DFT results

According to DFT (r2SCAN), intermetallic Fe₇Ga₅Al₁₉ in R-3, #148 has a shear modulus G of 67 GPa and a Young modulus of 172 GPa. At the hybrid DFT (HSE06) level, CsBaCrN3 in Cmce shows a calculated smallest direct gap of 1.63 eV. At the r²SCAN+rVV10 level, the (100) face of thallium platinum selenide (Tl₂PtSe₂) in Pbam, #55 shows an ionization energy of 4.25 eV. At the PBEsol, harmonic level, lithium titanium oxide (LiTiO₂) in I4₁/amd, #141 shows a minimum PBEsol ω_opt at Γ (< 0 if imaginary) of 222 1/cm, an ω_max(Γ) (PBEsol, no NAC) of 516 1/cm, a lowest cell-doubling zone-boundary phonon frequency from PBEsol (imaginary frequencies given as negative) of 168 1/cm, a GGA-PBEsol frequency of the leading phonon instability (negative, 0 if absent) of 0 1/cm, an upper edge of the PBEsol phonon spectrum of 593 1/cm and a mean vibrational frequency calculated with the PBEsol functional of 392 1/cm. At the HSE06+D3 level, beta-diarsenic tritelluride in R-3m, #166 shows a calculated band gap Eg of 0.40 eV. Experiment gives As2Te3 (amorphous) an optical gap of 0.83 eV (300 K, liquid quenched). At the r²SCAN+U level, nickel oxide (Ni₉O₁₄) in C2/m, #12 (temperature: 300) shows a four-phonon contribution to the total scattering rate of heat-carrying phonons at 300 K (BTE, r2SCAN+U) of 3.5 % and a MFP above which phonons contribute half of κL at 300 K from the Boltzmann transport equation with r²SCAN+U of 48.9 nm. According to r²SCAN, with independent particles, Ir₃Ge₂Te in P2₁/c, #14 has a k (film, λ = 193 nm) of 2.39, a real part of the film's complex refractive index at 193 nm of 2.34 and a thickness for OD 3 at 193 nm of 43 nm. At the r²SCAN+U level, hafnium vanadium oxide (HfVO₃) in Pnma, #62 (remark: without scattering by spins) shows a r2SCAN+U phonon thermal conductivity in the a direction at 300 K from Boltzmann transport theory of 7.32 W/mK, a b-axis κL at 300 K from the phonon BTE with r2SCAN+U of 2.74 W/mK, a c-axis lattice thermal conductivity at 300 K from the Boltzmann transport equation with r2SCAN+U of 5.80 W/mK, a lattice thermal conductivity along the most conductive direction at 300 K (BTE, r2SCAN+U) of 7.32 W/mK and an average lattice thermal conductivity of the isotopically pure crystal at 300 K (BTE, r2SCAN+U) of 5.32 W/mK. According to DFT (r2SCAN), niobium gallium nitride (Nb₂GaN) in P6₃/mmc, #194 has a shear modulus G of 110 GPa and a Young modulus of 282 GPa. At the DFT (r2SCAN) level, lithium chromite (LiCrO₂) in Pnma, #62 shows a bulk modulus B0 of 168 GPa. Measurements on LiCrO2 (R-3m) find a bulk modulus of 161 GPa. At the r²SCAN+D4 level, GaSiTe₂ in P3m1, #156 shows a formation enthalpy of 0.04 eV/atom. At the DFT (r2SCAN) level, the (001) surface of Bi2Nb10O7 in I4/mmm shows a surface energy σ of 0.56 J/m2. According to DFT (r2SCAN), calcium hafnium nitride (Ca₃Hf₂N₄) in P-3m1, #164 has a net magnetic moment μ of 0.00 Bohr magnetons per atom. At the DFT (r2SCAN) level, Ti3TaFe2NiIrAs4 in P2221 shows a density of 8.88 g cm⁻³, an energy relative to the most stable decomposition products of 36 meV/atom and a crystal binding energy relative to isolated atoms of 5.23 eV/atom. At the r²SCAN+U level, CaMn4O5 in R-3m shows a shear modulus G of 67 GPa and a Young modulus of 176 GPa. At the r²SCAN+rVV10 level, barium platinum telluride (Ba₄PtTe) in R-3m, #166 shows a bulk modulus B0 of 17 GPa.